Calculated properties

δ′-Ti2N in I41/amd
functional: PBEsol
density of states within about 0.4 eV of the Fermi energy: 0.470 states/eV per atom

PtMoW2Te8 in Pm, #6
functional: LDA
density of states within about 0.4 eV of the Fermi energy: 0.487 states/eV per atom

Ge3C in P3m1, #156
functional: GFN1-xTB (tight binding)
density of states within about 0.4 eV of the Fermi energy: 0.105 states/eV per atom

MoWTa2S8 in P1, #1, Cl on the S site (site 2 of 8), 1 of 16 replaced
functional: PBE+D3(BJ)
density of states within about 0.4 eV of the Fermi energy: 0.336 states/eV per atom

WNbS2Se2, neutral Se on the S site (next to 1 Nb and 2 W) in a sheet, 36-atom simulation cell
functional: GFN1-xTB (tight binding)
density of states within about 0.4 eV of the Fermi energy: 0.569 states/eV per atom

Ga2PSb in P3m1, #156, Pb on the Ga site (next to 3 P and 1 Sb), 1 of 18 replaced
functional: BLYP
density of states within about 0.4 eV of the Fermi energy: 0.126 states/eV per atom

YLuB4C4 in P4/m, neutral Y-on-Lu antisite, 40-atom cell
functional: PBEsol
density of states within about 0.4 eV of the Fermi energy: 0.160 states/eV per atom

NiTiSi2 in P4/mmm, #123, neutral Si on the Ni site, 32-atom simulation cell
functional: LDA
density of states within about 0.4 eV of the Fermi energy: 0.479 states/eV per atom